Calculations on an N atom (in C4H13N2OSn; bonded to 2 C and Sn) of the adsorbed product of the step O-Sn(NMe2)3* + H2O → O-Sn(NMe2)2(OH)* + HNMe2 (earlier: Sn(NMe2)4 binds at O-H and loses NMe2 as HNMe2) on amorphous InGaZnO4 with 6.9 OH per nm² (coverage 0.86 per nm²) with PBEsol ΔSCF on r2SCAN+rVV10 geometries (remark: its lab check passed, but had no case like this; one small patch, and a learned potential made the glass; the surface is metastable, as it has a lower form; the product may have lower forms) yield a N 1s BE (vs. E_vac of the adsorbate-free surface, one-point calibration to experiment) of 402.28 eV.